crystal; symmetry; method; E_form [eV atom⁻¹]; experiment
Y2Mg7; R-3m; r2SCAN; -0.04; -
Sc6Ge2SiS3; C2/m, no. 12; r2SCAN; -1.49; -
K2Al2O7H6; Aea2, no. 41; r2SCAN; -1.91; -
C36 TiCr2; P63/mmc; r2SCAN; 0.09; -
Au2Pd3Ta; Cmmm, no. 65; r2SCAN; -0.30; -
C10H11NO2; P21, no. 4; r²SCAN+rVV10; -0.18; -
SnPdCu2; P4/mmm, no. 123; r2SCAN; -0.15; -
Y6CoPt2; P21/c; r2SCAN; -0.63; -
Al3ZnPt4La2; P-4m2, no. 115; r2SCAN; -1.11; -
Ti3FeTe6; R-3, no. 148; r2SCAN; -0.68; -
beta-copper(I) antimonide; -; r2SCAN; 0.21; Cu3Sb (phase not stated): formation enthalpy = -2.5 kcal/mol (298 K)
Mg2Pd3Cu2; C2/m; r2SCAN; -0.41; -
AuAg3Sc4; P4/mmm, no. 123; r2SCAN; -0.42; -
Ir2VTi; P4/mmm, no. 123; r2SCAN; -0.74; -
AlZnPd14; P4/mmm, no. 123; r2SCAN; -0.26; -
Cu3Se2O6F2; C2/m, no. 12; r²SCAN+rVV10; -1.02; -
C10H10BaO8S2; C2/c; r²SCAN+rVV10; -0.76; -
FeP3; Im-3; r2SCAN; -0.29; -
C15H15N3O3S; P-1; r²SCAN+rVV10; -0.17; -
Ba2Pd4In3Sn; P-4m2; r2SCAN; -0.69; -
Pu2O2Te; I4/mmm; r2SCAN; -2.92; -
CrV5Ge2; P-4m2, no. 115; r2SCAN; -0.34; -
CuY2P; Amm2, no. 38; r2SCAN; -0.97; -
Mn3Ta2Zr; P4/mmm, no. 123; r2SCAN; -0.03; -